Formula; Space group; System; Functional; Result
CrScZnS4; #74; 600 K; DFT (r2SCAN); "median phonon MFP for thermal transport 81 nm; κ-weighted median phonon speed 3.2 km/s; median τ of heat-carrying phonons 18 ps"
Ga2Mg2S5; #164; -; r²SCAN+rVV10; "per-axis rms displacement of Mg atoms from equilibrium at 0 K 0.059 Å; per-axis rms displacement of Ga atoms from equilibrium at 0 K 0.043 Å; per-axis rms displacement of S atoms from equilibrium at 0 K 0.051 Å"
hexagonal lanthanum trichloride; -; -; r²SCAN+rVV10; "per-axis rms displacement of La atoms from equilibrium at 298 K 0.096 Å; per-axis rms displacement of Cl atoms from equilibrium at 298 K 0.110 Å"
Cu2GeO3; #44; holes; HSE06 + spin-orbit coupling; "Seebeck coefficient at 900 K and a carrier concentration of 1e+18 cm⁻³ 755 μV/K; Seebeck coefficient at 900 K and a carrier concentration of 1e+19 cm⁻³ 631 μV/K; Seebeck coefficient at 900 K and a carrier concentration of 1e+20 cm⁻³ 435 μV/K; Seebeck coefficient at 900 K and a carrier concentration of 1e+21 cm⁻³ 243 μV/K"